Al4AsSb3 in P-4m2, -2% uniaxial strain along [100]
functional: DFT-r2SCAN
volume: 27.5 Å³ per atom

MoPd₂ in I4/mmm
functional: DFT-HSE06
remark: doubtful: it includes the strain energy of another functional's geometry
formation energy: 0.06 eV per atom

ScTiMn₄ in F4̄3m
functional: PBEsol+SOC
remark: doubtful
net magnetic moment: 0.58 μB per atom

ZrGeO₄ in Cmmm, -0.8% biaxial strain in the (010) plane
functional: rSCAN
calculated smallest direct gap: 2.049 eV

K₂ZrTeO₆ in Fm3̄m
functional: SevenNet-0 (machine-learned potential)
lowest optical phonon at the zone centre (negative if imaginary): 132.8 cm⁻¹

ScTiCuGa in P4mm
functional: MACE-MPA-0 (machine-learned potential)
remark: doubtful: it relaxed to a cell whose proportions differ from the given one's by over 8%
volume: 16.5 Å³ per atom

Ga2AlP3 in P3m1, +1% biaxial strain in the (0001) plane
functional: r2SCAN0
calculated band gap: 3.07 eV

BaSnF₆ in Fm3̄m
functional: DFT-r2SCAN
volume: 23.7 Å³ per atom

β-AuSe in C2/m, +1.5% uniaxial strain along [001]
functional: r2SCAN+D3(BJ)
lowest optical phonon at the zone centre (negative if imaginary): 53.32 cm⁻¹

CaAgAl₄Ge₂ in R3̄m
functional: DFT-r2SCAN
density of states within about 0.2 eV of the Fermi level: 0.162 states/eV per atom

Ga₂AlPAs₂ in P3m1, +1.5% biaxial strain in the (0001) plane
functional: DFT-r2SCAN
energy relative to the unstrained cell: 5.346 meV/atom
mean in-plane stress, positive in tension: 2.619 GPa

In₂P₂S₂Te₅Se in P1, +1% uniaxial strain along [010], other dimensions held
functional: DFT-PBEsol
calculated smallest direct gap: 0.630 eV

Mg₂CdZnTe₄ in Pmm2
functional: r2SCAN+D3(BJ)-ATM
formation energy: -0.78 eV per atom

Cs₂Ge₂BrCl₅ in Cm
functional: DFT-HSE06
calculated smallest direct gap: 3.777 eV

LaNi₂P₂ in I4/mmm, at 5 GPa
functional: PBEsol+SOC
density of states within about 0.2 eV of the Fermi level: 0.370 states/eV per atom

BaPtZnAl₂ in I4mm
functional: SevenNet-l3i5 (machine-learned potential)
bulk modulus: 62 GPa

Co₂ZnSn in Fm3̄m
functional: DFT-PBEsol
bulk modulus: 176 GPa

RbLiZnO₂ in P3m1
functional: DFT-r2SCAN
remark: doubtful
hole mass (harmonic mean over directions): 1.487 m_e

CdZn₄S₂Te₃ in R3m, -0.8% biaxial strain in the (10-10) plane
functional: DFT-PBEsol
remark: without LO-TO splitting
highest zone-center phonon frequency: 323 cm⁻¹

L12 CrNi3 in Pm-3m, +2% uniaxial strain along [001], other dimensions held
functional: AM05+SOC
net magnetic moment: 0.54 μB per atom

Hf2IrCu in Fm-3m
functional: HLE17
calculated band gap: 0.00 eV

W₅VN₆ in P6̄m2
functional: MACE-MPA-0 (machine-learned potential)
elastic constant C44: 167.5 GPa
Poisson's ratio (Hill average): 0.308
longitudinal speed of sound in a polycrystal: 6.867 km/s
transverse speed of sound in a polycrystal: 3.615 km/s
elastic Debye temperature: 565.0 K

LuO3 in Cmcm, -1% biaxial strain in the (001) plane
functional: r2SCAN+rVV10
volume: 10.9 Å³ per atom

Ag₃NbSeTe₃ in R3m
functional: PET-OMat-S (machine-learned potential)
elastic constant C44: 11.41 GPa
Poisson's ratio (Hill average): 0.342
longitudinal speed of sound in a polycrystal: 3.053 km/s
transverse speed of sound in a polycrystal: 1.495 km/s
elastic Debye temperature: 166.2 K